Calculated properties

- ScTc3C in Pm-3m: DFT-r2SCAN ρ_calc 8.30 g/cm3, E_coh per atom 6.20 eV atom⁻¹, DOS at the Fermi level 0.624 per eV per atom
- magnesium antimonate in P3̄1m: r²SCAN+rVV10 ρ_calc 5.82 g/cm3, E_coh per atom 4.67 eV atom⁻¹ [experimental value: MgSb2O6 (bystromite, P42/mnm): density 5.7 g/cm³ (natural mineral)]
- InAl3(BO3)4 in R32: DFT-r2SCAN ρ_calc 4.07 g/cm3, energy relative to the most stable decomposition products 9 meV/atom, E_coh per atom 6.36 eV atom⁻¹
- Sc₃AsSe₂Cl₂ in Immm: a calculation of effective masses (r²SCAN on HSE06+D3's structure, without spin-orbit coupling) m_h* along the lightest direction 0.19 m_0, highest hole effective mass in any crystal direction 21.42 m_0, splitting between the top two valence bands at the VBM 0.41 eV, smallest splitting between the lowest and next conduction bands near the conduction band minimum 0.17 eV, closest approach in energy of the top valence band to the next lower band around the VBM 0.33 eV, average effective mass of the heavier carrier (r2SCAN) 0.72 m_0
- YThP2 in P4/mmm: DFT-PBEsol ρ(300 K) with SOC for 8 nm × 8 nm wire 26.9 uOhm cm
- AuAlSe₂ in Ibam: r²SCAN+D4 effective mass of electrons 0.34 m_0
- potassium iodate in Pc: r²SCAN+rVV10 total magnetic moment per atom 0.00 Bohr magnetons per atom
- ZnPdPt2O6 in Cmmm: DFT-r2SCAN E_form -0.86 eV atom⁻¹
- LiTaN2 in P-6m2: r²SCAN+rVV10 ρ_calc 8.13 g/cm3, energy relative to the most stable decomposition products 267 meV/atom, E_coh per atom 5.94 eV atom⁻¹, DOS at the Fermi level 0.16 per eV per atom
- BaPb₂(AsO₄)₂ in R3̄m: DFT-r2SCAN ρ_calc 7.16 g/cm3, energy relative to the most stable decomposition products 24 meV/atom, E_coh per atom 4.57 eV atom⁻¹
- Ir2ZnGa in Fm-3m: DFT-r2SCAN ρ_calc 15.85 g/cm3, energy relative to the most stable decomposition products -25 meV/atom, E_coh per atom 5.05 eV atom⁻¹, DOS at the Fermi level 0.22 per eV per atom
- SnAs₂Te₃I₂ in R3̄m: an independent-particle absorption spectrum (r²SCAN+rVV10, shifted to HSE06's gap) theoretical maximum solar cell efficiency for a film 100 nm thick 23.9 %, 589 nm birefringence 1.345, n(589 nm) 5.54, computed energy of the absorption threshold above the fundamental gap 0.09 eV
- BiClF₂ in R3m: r²SCAN+rVV10 energy gain from the polar distortion 37.2 meV/atom, polarisation reversal barrier 46.0 meV/atom
- Cs3Ta3O6(BO3)2 in P31m: r²SCAN+rVV10 total magnetic moment per atom 0.00 Bohr magnetons per atom
- LaIrSi₃ in I4mm: DFT-r2SCAN electron-phonon resistivity at 300 K 27.0 uOhm cm
- Sr₄Ge₄SeS₇ in P2₁: r²SCAN+rVV10 E_form -1.41 eV atom⁻¹